DFT results

## Ca4Pt2FeNiN2 (I4/mmm, #139)
GGA-PBEsol results
lowest Γ-point phonon frequency excluding acoustic modes (imaginary reported as negative): 33.79 cm⁻¹

## TiS3 (Cmcm)
DFT-LDA results
lowest Γ-point phonon frequency excluding acoustic modes (imaginary reported as negative): 55.29 cm⁻¹

## SiO2 (Pnma, #62)
SevenNet-0 (machine-learned potential) results
lowest Γ-point phonon frequency excluding acoustic modes (imaginary reported as negative): 96.47 cm⁻¹

## Mg2SeTe (R-3m, #166), +0.5% uniaxial strain along [1-100]
PET-OMat-S (machine-learned potential) results
lowest Γ-point phonon frequency excluding acoustic modes (imaginary reported as negative): 69.29 cm⁻¹
Tr(κL)/3 at 300 K: 2.105 W/m-K
in-plane (⊥ c) lattice thermal conductivity at 300 K: 2.009 W/m-K
phonon thermal conductivity along the c-axis at 300 K: 2.297 W/m-K
Tr(κL)/3 at 300 K with zero isotopic mass variance: 2.125 W/m-K

## Ga2AlInAs3Sb (Cm), +2% biaxial strain in the (100) plane, other dimensions held
GGA-PBEsol results
lowest Γ-point phonon frequency excluding acoustic modes (imaginary reported as negative): 62.75 cm⁻¹

## Pb5SnS4Se2 (P-3m1, #164)
SOGGA results
lowest Γ-point phonon frequency excluding acoustic modes (imaginary reported as negative): 30.71 cm⁻¹

## RbNaAsH (P3m1)
PET-OMat-S (machine-learned potential) results
lowest Γ-point phonon frequency excluding acoustic modes (imaginary reported as negative): 54.89 cm⁻¹

## In3SiCN3 (Pm, #6)
GGA-PBEsol results
lowest Γ-point phonon frequency excluding acoustic modes (imaginary reported as negative): 89.41 cm⁻¹

## CdHgZn2S4 (P-42m, #111), +5.4% shear strain between [110] and [001]
HSE results
lowest Γ-point phonon frequency excluding acoustic modes (imaginary reported as negative): 44.53 cm⁻¹

## WMoS3Se (P3m1), +1.2% uniaxial strain along [0001]
r2SCAN+D3(BJ) results
lowest Γ-point phonon frequency excluding acoustic modes (imaginary reported as negative): 26.28 cm⁻¹

## Th2NAsO (P3m1, #156), +1% biaxial strain in the (0001) plane
r2SCAN+D3(BJ)-ATM results
lowest Γ-point phonon frequency excluding acoustic modes (imaginary reported as negative): 90.90 cm⁻¹
⟨ε∞⟩: 8.557
mean long-wavelength refractive index: 2.925

## CdMg2ZnSeTe3 (Amm2, #38)
PET-MAD-S 1.6 (machine-learned potential) results
lowest Γ-point phonon frequency excluding acoustic modes (imaginary reported as negative): 33.67 cm⁻¹

## Al2In2PAs3 (C2/m), +3.6% biaxial strain in the (001) plane
r²SCAN results
lowest Γ-point phonon frequency excluding acoustic modes (imaginary reported as negative): -57.57 cm⁻¹

## Hf3S5Se (Cm, #8)
rVV10 results
lowest Γ-point phonon frequency excluding acoustic modes (imaginary reported as negative): 49.90 cm⁻¹

## CoI3 (R-3), at 6 GPa
rVV10 results
lowest Γ-point phonon frequency excluding acoustic modes (imaginary reported as negative): 71.73 cm⁻¹

## ScTiN (P-6m2, #187)
r²SCAN results
lowest Γ-point phonon frequency excluding acoustic modes (imaginary reported as negative): 91.30 cm⁻¹

## MgCuZn2 (P63/mmc, #194)
GGA-PBEsol results
lowest Γ-point phonon frequency excluding acoustic modes (imaginary reported as negative): 55.80 cm⁻¹

## TiNb2Si2C5 (R3m, #160), on the lattice of HfNb2Si2C5
GGA-PBEsol results
lowest Γ-point phonon frequency excluding acoustic modes (imaginary reported as negative): 67.91 cm⁻¹

## Ba2H3Br (P-3m1), +4.5% shear strain between [11-20] and [1-100]
AM05 results
lowest Γ-point phonon frequency excluding acoustic modes (imaginary reported as negative): 65.26 cm⁻¹
⟨ε∞⟩: 4.466
mean long-wavelength refractive index: 2.113

## Al2TaC3 (P-3m1, #164), -1% biaxial strain in the (10-10) plane
HSE results
lowest Γ-point phonon frequency excluding acoustic modes (imaginary reported as negative): 57.84 cm⁻¹

## RbCrS2 (R3m, #160), -1% biaxial strain in the (10-10) plane
PBEsol0 results
lowest Γ-point phonon frequency excluding acoustic modes (imaginary reported as negative): 92.42 cm⁻¹

## Pb3CdTe4 (C2/m, #12)
HSE results
lowest Γ-point phonon frequency excluding acoustic modes (imaginary reported as negative): 23.18 cm⁻¹

## RbCd4P2Sb (R-3m, #166), on the lattice of RbCd4P2As
r²SCAN results
lowest Γ-point phonon frequency excluding acoustic modes (imaginary reported as negative): 31.89 cm⁻¹

## La4Rh4PbSi3 (I4mm), on the lattice of Y4Rh4PbSi3
GGA-PBEsol results
lowest Γ-point phonon frequency excluding acoustic modes (imaginary reported as negative): 73.13 cm⁻¹

## LaLuPt2 (Amm2, #38)
GGA-PBEsol results
lowest Γ-point phonon frequency excluding acoustic modes (imaginary reported as negative): 66.40 cm⁻¹

## zinc-blende SiGe (F-43m), +2.25% uniaxial strain along [110]
HSE results
lowest Γ-point phonon frequency excluding acoustic modes (imaginary reported as negative): 412.1 cm⁻¹

## SnGe (P-3m1, #164), at 1 GPa
HSE results
lowest Γ-point phonon frequency excluding acoustic modes (imaginary reported as negative): 38.86 cm⁻¹

## ZnYScAl (F-43m, #216)
HSE results
lowest Γ-point phonon frequency excluding acoustic modes (imaginary reported as negative): 143.5 cm⁻¹

## AgSbS (C2/m)
PET-MAD-S 1.6+D3(BJ) (machine-learned potential) results
lowest Γ-point phonon frequency excluding acoustic modes (imaginary reported as negative): 29.83 cm⁻¹

## CdHg3ZnS5 (R3m, #160)
GGA-PBEsol results
lowest Γ-point phonon frequency excluding acoustic modes (imaginary reported as negative): 20.58 cm⁻¹
Tr(κL)/3 at 300 K: 1.328 W/m-K
in-plane (⊥ c) lattice thermal conductivity at 300 K: 1.607 W/m-K
Tr(κL)/3 at 300 K with zero isotopic mass variance: 1.340 W/m-K

## β-Y2Si2O7
GGA-PBEsol results
lowest Γ-point phonon frequency excluding acoustic modes (imaginary reported as negative): 110.4 cm⁻¹
⟨ε∞⟩: 3.284
mean long-wavelength refractive index: 1.812
measured: Y2Si2O7 (phase not stated): refractive index = 1.738 (at 589 nm, middle principal value)

## KSr2AsO (P4/mmm, #123)
SevenNet-l3i5+D3(BJ) (machine-learned potential) results
lowest Γ-point phonon frequency excluding acoustic modes (imaginary reported as negative): 14.77 cm⁻¹